CH3CH2OH* → CH3CHOH* + H* on Ru(0001) at a TMM precoverage of 2.9 nm⁻², 1.02 nm² cell, tmm: trimethylenemethane by RPBE//rev-vdW-DF2 (remark: it binds differently on the clean surface) → transition-state energy relative to that on the clean surface, both referenced to the gas phase 1.88 eV
AlN in the flat-layer P6_3/mmc-type hexagonal structure (planarity imposed), with Ga on 8.33% and Y on 8.33% of cation sites, zero stress, one Al40Ga4Y4N48 special quasirandom structure (SQS) by r2SCAN+rVV10 (remark: not checked against measurements) → a 3.355 angstrom, unit-cell parameter c 4.269 angstrom
a-In–Ga–Zn–O with cation ratio In:Ga:Zn = 2:1:1, O atom (bonded to 1 In, 1 Ga and 1 Zn; to 2 In, 1 Ga and 1 Zn without the defect; 3.42 Å from the defect) at an O vacancy with one H 3.7 Å away (charge -1; as H on metal; the missing O was bonded to 1 In, 1 Ga and 1 Zn; the metals nearest to the vacant site are In at 2.2 Å, In at 2.6 Å, Ga at 3.3 Å, Zn at 3.6 Å and Ga at 3.8 Å) by LAK on r2SCAN geometries (remark: such values missed their lab check; a learned potential made the glass; it may ionize in a larger cell; metals trap two of the electrons, and in HSE06 such forms are almost never as stable as charge +1; includes a lasting rearrangement of the glass) → ¹⁷O quadrupole coupling constant (C_Q) 3.20 MHz
a-GaZnO (Ga:Zn = 1:1), O atom (bonded to 2 Ga and 1 Zn; 2.96 Å from the defect) at an O vacancy holding one H (charge -1; as H on metal; the missing O was bonded to 1 Ga and 2 Zn; nearest metals Ga at 1.7 Å, Zn at 2.0 Å, Zn at 2.3 Å, Zn at 2.8 Å and Ga at 3.6 Å) by r2SCAN meta-GGA (remark: such values missed their lab check; a learned potential made the glass; it may ionize in a larger cell; metals trap two of the electrons) → ¹⁷O quadrupole coupling constant (C_Q) 4.75 MHz, asymmetry parameter η of the electric field gradient tensor 0.55